First-principles data

With DFT-r2SCAN, we obtain for B on P's site in GaAl3P4 (P-43m) (an ordered alloy) (remark: the spin is unsure) a number of singly occupied orbitals in the +1 charge state of 3, a number of singly occupied orbitals in the 0 charge state of 2, a number of singly occupied orbitals in the -1 charge state of 1, a number of singly occupied orbitals in the -2 charge state of 0.0, an on-site magnetic moment of B in the +1 charge state, integrated over the PAW sphere of 0.67 μ_B and an on-site magnetic moment of B in the 0 charge state, integrated over the PAW sphere of 0.46 μ_B.